Simulation summary

Hg-Sn-Bi compound HgSnBi2, slab cut parallel to the (11-20) plane, about 9 Å thick ({110} on the underlying cubic axes), with Cd for the outermost Hg | r²SCAN | calculated bandgap: 0.00 eV
Ti5Sn3 in P63/mcm, Lu substituting for Sn, 1 in 12 | GGA-PBEsol | electronic density of states near the Fermi level (within about 0.4 eV): 0.989 states/eV per atom
CoAsO4 in C2/m, no. 12, freestanding sheet, 2 layers | HSE06+D3 | electron effective mass m*: 0.81 m_e
Ga4Al2PBi2Sb3 in P1 | PET-OMat-S (machine-learned potential) | E_form: -0.08 eV per atom
Ga3SeS2, freestanding sheet | HSE12s (remark: doubtful) | E_vac − E_VBM: 6.46 eV
chalcopyrite-type zinc tin phosphide, Ru atom occupying a Zn lattice site, 1 in 8 | r²SCAN (remark: doubtful) | substitution energy E_sub: 1.36 eV
iron gallium germanide (FeGaGe) in Fddd, no. 70 | LDA | electronic density of states near the Fermi level (within about 0.4 eV): 0.555 states/eV per atom | spin polarization around the Fermi energy: -23.07 % | largest local magnetic moment (spin contribution): 1.168 Bohr magnetons
ZrSnS2Se2 in Pmn2_1, no. 31, freestanding sheet, 1 layer | HSE06+BSE | lowest direct exciton binding energy: 0.671 eV | optical gap (lowest bright exciton): 1.054 eV
yttrium gallium silicide (Y3GaSi3) in Imm2, no. 44 | r²SCAN | volume: 21.0 Å^3/atom
Ag4HgGe2S7 in Cc, no. 9, Si atom occupying a Ge lattice site (site 1 of 2), 1 in 4 | LDA | substitution energy E_sub: -0.93 eV
vanadium monoxide in P4/nmm, no. 129 | r²SCAN | unit-cell parameter a: 2.838 Å | c: 4.360 Å
TiSn3S2Se6, sheet | AM05 | E_vac − E_CBM: 5.90 eV
CuGe3As4 in Pmn2_1, no. 31, (110) face, 10.4 Å film | PET-OMat-S (machine-learned potential) | γ_surf: 0.43 J/m2
iridium telluride (IrTe5) in C2/m, no. 12, (010) face, 8.1 Å film | r²SCAN | electronic density of states near the Fermi level (within about 0.2 eV): 0.576 states/eV per atom
Mg-Ti-Rh compound Mg3TiRh4 in R-3m, no. 166, neutral Rh on the Ti site, 32-atom cell, from the pure elements | HSE06 (remark: doubtful: it includes the strain energy of another functional's geometry) | energy of formation: 3.59 eV
Fr2TaOCl5 in I4mm, (100) surface, 7.1 Å film | HISS | E_vac − E_CBM: 3.18 eV
MnCoZn2 in I4/mmm, (100) surface, 7.3 Å film | SOGGA | magnetic moment: 1.18 Bohr magnetons per atom
ordered Cd0.25Zn0.375Hg0.375S0.75Se0.25 in P1, no. 1 | HSE06 (remark: doubtful: it includes the strain energy of another functional's geometry) | E_form: -0.60 eV per atom
W-Pd compound WPd12 in Im-3, no. 204, neutral interstitial C, 26-atom cell, W-rich | AM05 (remark: doubtful: it includes the strain energy of another functional's geometry) | energy of formation: 0.59 eV
Zr-Ti-Pt compound Zr3Ti2Pt3 in P6_3/mcm, no. 193 | r²SCAN | unit-cell parameter a: 8.117 Å | c: 5.155 Å
TlSnCl3 in P-1, neutral Kr interstitial, 30-atom cell | GW (G0W0 from r2SCAN) | calculated width of the largest electronic gap close to E_F: 3.677 eV | calculated energy gap between occupied and unoccupied states: 3.677 eV
ordered Sr0.25Ca0.75ZrO3 in P-42m, no. 111 | r2SCAN0 (remark: doubtful: it includes the strain energy of another functional's geometry) | mixing enthalpy with respect to I4/mcm SrZrO3 and I4/mcm CaZrO3: 2.275 meV/atom
cesium magnesium arsenide (CsMg4As3) in P4/mmm, no. 123, neutral Cs monovacancy, 32-atom cell, from the pure elements | GGA-PBEsol | energy of formation: 3.09 eV
ZnTiO3 in P-1, (110) surface, 11.7 Å film | HSE06 | γ_surf: 0.98 J/m2